DFT results

- YZn3P3 [#63], no spin: DFT-r2SCAN density ρ 4.64 g/cm3, E_coh per atom 3.42 eV/atom
- Zr3SiN [#63]: r2SCAN+rVV10 density ρ 6.35 g/cm3, ΔE vs. competing phases -22 meV atom⁻¹, E_coh per atom 6.85 eV/atom, density of states at the Fermi energy 0.42 per eV per atom
- Ca2CdSe3 [Cc]: r2SCAN+rVV10 density ρ 3.65 g/cm3, ΔE vs. competing phases 252 meV atom⁻¹, E_coh per atom 3.86 eV/atom
- MgBeTe2 [#122]: DFT-r2SCAN density ρ 4.32 g/cm3, ΔE vs. competing phases 39 meV atom⁻¹, E_coh per atom 3.24 eV/atom
- SnSi53 [#216]: DFT-HSE06 density ρ 2.43 g/cm3, ΔE vs. competing phases 13 meV atom⁻¹
- Ti5TaC5 [#8]: DFT-r2SCAN density ρ 6.43 g/cm3, ΔE vs. competing phases -18 meV atom⁻¹, E_coh per atom 7.29 eV/atom, density of states at the Fermi energy 0.31 per eV per atom
- BaCu2GeSe4 [#152]: DFT-r2SCAN density ρ 5.41 g/cm3, ΔE vs. competing phases 6 meV atom⁻¹, E_coh per atom 3.83 eV/atom [experimental value: BaCu2GeSe4 (trigonal, P31): density 5.462 g/cm³ (single crystal, from X-ray cell)]
- Eu3GeO [#74]: DFT-r2SCAN density ρ 7.63 g/cm3, ΔE vs. competing phases -19 meV atom⁻¹, E_coh per atom 4.30 eV/atom, density of states at the Fermi energy 0.26 per eV per atom
- SrMgO2 [#62]: DFT-r2SCAN density ρ 4.52 g/cm3, ΔE vs. competing phases 87 meV atom⁻¹, E_coh per atom 5.18 eV/atom
- TiTaN [#156]: DFT-r2SCAN density ρ 10.52 g/cm3, ΔE vs. competing phases 45 meV atom⁻¹, E_coh per atom 7.05 eV/atom, density of states at the Fermi energy 0.26 per eV per atom
- Ba24CrTe15O72 [#156]: DFT-r2SCAN density ρ 6.25 g/cm3, ΔE vs. competing phases 9 meV atom⁻¹, E_coh per atom 4.78 eV/atom
- Sr10Bi4O3 [#139]: DFT-r2SCAN density ρ 5.82 g/cm3, ΔE vs. competing phases 86 meV atom⁻¹, E_coh per atom 3.77 eV/atom, density of states at the Fermi energy 0.38 per eV per atom